Formula & Space group & Case & Functional & Result \\
\hline
Si & - & $\mathrm{Cu_{Si}}$, charge -2, spin 1/2, about Cs symmetry, nucleus: Si with 4 Si at 2.34 to 2.36 Å, 5.81 Å from the atom with the most spin & HSE06 hybrid DFT & Voronoi atomic spin population ρ 0.015 electrons; s-orbital spin population in the atom's PAW sphere 0.002 electrons; site-projected net spin of p character (PAW sphere) 0.007 electrons \\
3C-SiC & F-43m & interstitial C, 3C polytype, charge 0, spin 1, about D2d symmetry, nucleus: Si with 4 C at 1.78 to 1.89 Å, 1.78 Å from the atom with the most spin, mean of 4 alike & DD-PBE0 on HSE06 geometries & Voronoi atomic spin population ρ 0.055 electrons \\
m-HfO$_2$ & - & $\mathrm{V_{O}}$, charge +1, spin 1/2, on the O site with 3 Hf at a mean 2.08 Å, about C1 symmetry, nucleus: Hf with 7 O at 2.04 to 2.24 Å, 6.25 Å from the atom with the most spin & r2SCAN on HSE06 geometries & Voronoi atomic spin population ρ 0.004 electrons \\